Computed values

Within PET-OMat-S (machine-learned potential), Föppl-structure lithium peroxide (under biaxial strain of +0.8% in the (0001) plane) is found to have a mean lattice thermal conductivity at 300 K of 4.638 W/(m K), a lattice thermal conductivity across the c axis at 300 K of 4.792 W/(m K), a lattice thermal conductivity along the c axis at 300 K of 4.329 W/(m K) and a mean lattice thermal conductivity at 300 K with a single isotope of each element of 4.675 W/(m K).
Within DFT-r2SCAN, Ga3BN4 in P6_3mc is found to have a mean lattice thermal conductivity at 300 K of 78.40 W/(m K), a lattice thermal conductivity across the c axis at 300 K of 73.42 W/(m K), a lattice thermal conductivity along the c axis at 300 K of 88.38 W/(m K) and a mean lattice thermal conductivity at 300 K with a single isotope of each element of 85.12 W/(m K).
When unstrained CdSe (hexagonal, P63mc) is measured, the thermal conductivity is 6.9 W/(m K) (single crystal, along c). When unstrained CdSe (hexagonal, point group 6mm, P63mc) is measured, the thermal conductivity is 6.2 W/(m K) (single crystal, in the basal plane, 293 K). When unstrained CdSe (wurtzite, P63mc) is measured, the thermal conductivity is 0.09 W/(cm K), or 9 W/(m K) (300 K). Within DFT-r2SCAN, zinc-blende cadmium selenide (uniaxially strained by -0.8% along [111]) is found to have a mean lattice thermal conductivity at 300 K of 8.540 W/(m K), a lattice thermal conductivity across the c axis at 300 K of 8.494 W/(m K), a lattice thermal conductivity along the c axis at 300 K of 8.631 W/(m K) and a mean lattice thermal conductivity at 300 K with a single isotope of each element of 8.854 W/(m K).
In experiments on unstrained HfO2 (monoclinic, P21/c), the thermal conductivity is 1.67 W/(m K) (311 K). Within PET-OMAD-S (machine-learned potential), monoclinic HfO2 in P21/c (+2% uniaxial strain along [001]) is found to have a mean lattice thermal conductivity at 300 K of 10.64 W/(m K) and a mean lattice thermal conductivity at 300 K with a single isotope of each element of 10.67 W/(m K).
Within PET-OMAD-S (machine-learned potential), InAlO3 in R3m (uniaxially strained by +1.5% along [11-20]) is found to have a mean lattice thermal conductivity at 300 K of 23.69 W/(m K), a lattice thermal conductivity across the c axis at 300 K of 25.39 W/(m K), a lattice thermal conductivity along the c axis at 300 K of 20.28 W/(m K) and a mean lattice thermal conductivity at 300 K with a single isotope of each element of 23.73 W/(m K).
Within DFT-r2SCAN, CaSrZnN2 in I4mm is found to have a mean lattice thermal conductivity at 300 K of 4.850 W/(m K), a lattice thermal conductivity across the c axis at 300 K of 4.754 W/(m K), a lattice thermal conductivity along the c axis at 300 K of 5.042 W/(m K) and a mean lattice thermal conductivity at 300 K with a single isotope of each element of 4.938 W/(m K).
As measured, AlN (P63mc) has a thermal conductivity of 2.85 W/(cm K) (wurtzite, 300 K, highest measured value), a thermal conductivity of 170 W/(m K) (packaging ceramic) and a thermal conductivity of 180 W/(m K) (ceramic, sintered). Within PET-OMat-S (machine-learned potential), aluminum nitride (AlN) is found to have a mean lattice thermal conductivity at 300 K of 273.7 W/(m K), a lattice thermal conductivity across the c axis at 300 K of 282.2 W/(m K), a lattice thermal conductivity along the c axis at 300 K of 256.6 W/(m K) and a mean lattice thermal conductivity at 300 K with a single isotope of each element of 274.0 W/(m K).
Within DFT-r2SCAN, NaCaCdSb in F-43m is found to have a mean lattice thermal conductivity at 300 K of 0.717 W/(m K) and a mean lattice thermal conductivity at 300 K with a single isotope of each element of 0.720 W/(m K).
CuAgAl2O4 in P-6m2 (superlattice with a 1 + 1 repeat) was studied in DFT-r2SCAN, where its mean lattice thermal conductivity at 300 K equals 40.39 W/(m K), its lattice thermal conductivity across the c axis at 300 K equals 45.17 W/(m K), its lattice thermal conductivity along the c axis at 300 K equals 30.82 W/(m K) and its mean lattice thermal conductivity at 300 K with a single isotope of each element equals 40.83 W/(m K).
Within DFT-r2SCAN, Mg2ScAl3O8 in R-3m is found to have a mean lattice thermal conductivity at 300 K of 26.84 W/(m K), a lattice thermal conductivity across the c axis at 300 K of 24.29 W/(m K), a lattice thermal conductivity along the c axis at 300 K of 31.95 W/(m K) and a mean lattice thermal conductivity at 300 K with a single isotope of each element of 27.09 W/(m K).
BeZnTe2 in P-4m2 (uniaxially strained by +0.8% along [110]) was studied in PET-OMat-S (machine-learned potential), where its mean lattice thermal conductivity at 300 K equals 17.05 W/(m K), its lattice thermal conductivity across the c axis at 300 K equals 18.15 W/(m K), its lattice thermal conductivity along the c axis at 300 K equals 14.84 W/(m K) and its mean lattice thermal conductivity at 300 K with a single isotope of each element equals 18.47 W/(m K).
LaSe2 in P21/c was studied in PET-OMat-S (machine-learned potential), where its mean lattice thermal conductivity at 300 K equals 1.954 W/(m K) and its mean lattice thermal conductivity at 300 K with a single isotope of each element equals 1.978 W/(m K).
When Mg2Si (Fm-3m) is measured, the thermal conductivity is 7.78 W/(m K) (300 K). Within PET-OMat-S (machine-learned potential), antifluorite magnesium silicide is found to have a mean lattice thermal conductivity at 300 K of 10.18 W/(m K) and a mean lattice thermal conductivity at 300 K with a single isotope of each element of 10.86 W/(m K).
sulvanite Cu3NbTe4 in P-43m was studied in PET-MAD-S 1.6 (machine-learned potential), where its mean lattice thermal conductivity at 300 K equals 6.192 W/(m K) and its mean lattice thermal conductivity at 300 K with a single isotope of each element equals 6.324 W/(m K).
AgCuCdSiSe4 in I-4 was studied in DFT-r2SCAN (remark: doubtful), where its mean lattice thermal conductivity at 300 K equals 1.210 W/(m K), its lattice thermal conductivity across the c axis at 300 K equals 1.304 W/(m K), its lattice thermal conductivity along the c axis at 300 K equals 1.024 W/(m K) and its mean lattice thermal conductivity at 300 K with a single isotope of each element equals 1.218 W/(m K).
BeZnS2 in P-4m2 (uniaxially strained by +3% along [001]) was studied in PET-OMat-S (machine-learned potential), where its mean lattice thermal conductivity at 300 K equals 22.57 W/(m K), its lattice thermal conductivity across the c axis at 300 K equals 25.53 W/(m K), its lattice thermal conductivity along the c axis at 300 K equals 16.64 W/(m K) and its mean lattice thermal conductivity at 300 K with a single isotope of each element equals 24.43 W/(m K).